DFT results

[hybrid DFT (HSE06)] RbO4Br (space group Pnma), (100) surface, 9.4 Å film: mean nearest-neighbour distance = 1.831 Å, vertical distance between the film's topmost and bottommost nuclei = 9.020 Å, minimum interatomic distance = 1.603 Å
[DFT (r2SCAN)] (1 1 0)-oriented Y4CN surface (space group Imma, No. 74), 5.0 Å film: mean nearest-neighbour distance = 2.323 Å, vertical distance between the film's topmost and bottommost nuclei = 2.551 Å, minimum interatomic distance = 2.274 Å
[DFT (r2SCAN)] Ta2Pd (space group Fmmm), (010) surface, 12.8 Å film: mean nearest-neighbour distance = 2.770 Å, vertical distance between the film's topmost and bottommost nuclei = 10.72 Å, minimum interatomic distance = 2.750 Å
[DFT-PBEsol] (1 0 1)-oriented Hf4ZrFe5 surface (space group P4/mmm, No. 123), 9.1 Å film: mean nearest-neighbour distance = 2.527 Å, vertical distance between the film's topmost and bottommost nuclei = 8.200 Å, minimum interatomic distance = 2.400 Å
[DFT-PBEsol] Y6GaAs2, (10-10)-oriented film, about 14 Å thick (on the ordered crystal's own axes), with La for the outermost Y: mean nearest-neighbour distance = 2.904 Å, thickness between the outermost atoms = 12.32 Å, substituent–host nearest-neighbor distance in the film = 2.958 Å
[DFT (r2SCAN)] (1 1 0)-oriented Y2AgSe surface (space group Cmcm, No. 63), 3.9 Å film: mean nearest-neighbour distance = 2.845 Å, vertical distance between the film's topmost and bottommost nuclei = 2.787 Å, minimum interatomic distance = 2.820 Å
[DFT (r2SCAN)] (0 0 1)-oriented CuPtSb surface (space group Cmce, No. 64), 6.4 Å film: mean nearest-neighbour distance = 2.555 Å, vertical distance between the film's topmost and bottommost nuclei = 5.793 Å, minimum interatomic distance = 2.513 Å
[DFT (r2SCAN)] (1 1 0)-oriented Ag3Cu7 surface (space group Pmmm, No. 47), 4.0 Å film: mean nearest-neighbour distance = 2.512 Å, minimum interatomic distance = 2.442 Å